Computed values

PBE0-D3(BJ)/SMD//B3LYP-D4 run on breaking of the Ga-P bond in a cluster model of GaP, Ga(OH)₂(H₂O)-PH₂, on reaction with HF in the aqueous phase, 1 explicit waters added, 1 mol/L etchant, incoming group attaches to the metal first (remark: this method missed its lab check; includes the metal's uptake of water; the metal may hold too few waters) finished: Gibbs energy of the second intermediate relative to the separated reactants (with the bond whole and a new group other than water on the metal, 25 °C) = -5.0 kJ/mol, Gibbs energy of the product complex relative to the separated reactants (25 °C) = -5.7 kJ/mol
LC-ωPBE-D3(BJ)/SMD//B3LYP-D4 run on Si–O bond-breaking step in the wet etching of SiO₂ (modeled by the Si(OSiH₃)₂(OH)-OSiH₃ cluster) by aqueous HF with HCl, 1 M pre-complexed etchant, +3 explicit H2O, associative route (remark: this method missed its lab check) finished: Gibbs energy of the second intermediate relative to the separated reactants (adduct, 25 °C) = 56.4 kJ/mol, Gibbs energy of the third transition state relative to the separated reactants (H transfer, 25 °C) = 52.8 kJ/mol
ωB97M-V/C-PCM//B3LYP-D4 run on the aqueous cleavage of the Si-Ge bond of SiH2(GeH3)-GeH3 (a cluster model of SiGe) by HF, 4 further explicit waters, etchant at 1 mol/L, associative path (remark: this method missed its lab check; a structure keeps a stray imaginary mode) finished: Gibbs energy of the second intermediate relative to the separated reactants (with the bond broken and a new group on the center, 25 °C) = 106.1 kJ/mol
ωB97M-V/SMD//B3LYP-D4 run on the aqueous cleavage of the Si-O bond of Si-OH at a corner of the cage Si4O6, whose other corners bear H (a cluster model of SiO2) by water (helped by H3PO4), 3 further explicit waters, etchant at 1 mol/L, associative path (remark: this method missed its lab check; a structure keeps a stray imaginary mode) finished: Gibbs energy of the second intermediate relative to the separated reactants (adduct, 25 °C) = 58.9 kJ/mol
ωB97M-V/C-PCM//B3LYP-D4 run on aqueous OH⁻-mediated cleavage of Si-O in Si(OH)₃-OAl(OH)₃⁻, a cluster mimicking Al silicate, microsolvated by 3 extra waters, 1 mol/L etchant, associative route (remark: this method missed its lab check; continuum solvation is poor at so high a charge; includes the metal's uptake of water; the metal may hold too few waters; forms with a further bridge, which can be much lower, were left out) finished: Gibbs energy of the second intermediate relative to the separated reactants (adduct, 25 °C) = 53.3 kJ/mol, Gibbs energy of the third transition state relative to the separated reactants (Si-O breaks, 25 °C) = 65.4 kJ/mol